At the r2SCAN+rVV10//rev-vdW-DF2 level, the reaction Ru(EtCp)(dmpd)* → Ru(CH3C(CH2)CHC(CH2)CH2)(EtCp)* + H* on Ru(10-15) precovered with 1.2 (EtCp) per nm² (1.69 nm² cell, dmpd: 2,4-dimethylpentadienyl) (remark: the same calculation in rev-vdW-DF2 missed its lab check on clean surfaces' barriers) shows an activation barrier from the adsorbed reactant of 0.65 eV and an energy of the transition state relative to the gas-phase reactant of -3.62 eV.
According to optB88-vdW//rev-vdW-DF2, the reaction Mo(CH2CHCH2)Cp(CO)2* → Mo(CH2CHCH2)Cp(CO)* + CO* on Mo(321) precovered with 6.6 CO per nm² (1.67 nm² cell) (remark: the same calculation in rev-vdW-DF2 missed its lab check on clean surfaces' barriers; an adsorbate's ring lies on the surface, and has nearly left its metal; the saddle has no imaginary mode on a rigid slab; the saddle is mainly another motion than the bond's breaking) has an activation barrier from the adsorbed reactant of 0.18 eV.
According to optB88-vdW//rev-vdW-DF2, the elementary step HCHO* + * → CH₂* + O* on Rh(100) (remark: the same calculation in rev-vdW-DF2 missed its lab check) has an activation barrier from the adsorbed reactant of 1.03 eV and an energy of the transition state relative to the gas-phase reactant of -0.40 eV.
At the r2SCAN+rVV10//rev-vdW-DF2 level, the reaction Ru(C6H6)(chd)* → Ru(chd)* + C6H6* on Al-terminated RuAl(100) precovered with 4.3 C2H5 per nm² (1.61 nm² cell, chd: 1,3-cyclohexadiene) (remark: the same calculation in rev-vdW-DF2 missed its lab check on clean surfaces' barriers; the barrier may be too high, as the path starts above the reactants' lowest state; the saddle has no imaginary mode on a rigid slab) shows an activation barrier from the adsorbed reactant of 1.95 eV and an energy of the transition state relative to the gas-phase reactant of 1.30 eV.
At the rev-vdW-DF2 level, CHCHCH* → C₂H₂* + CH* on Ir(100) (remark: this method missed its lab check) shows an activation barrier from the adsorbed reactant of 0.96 eV.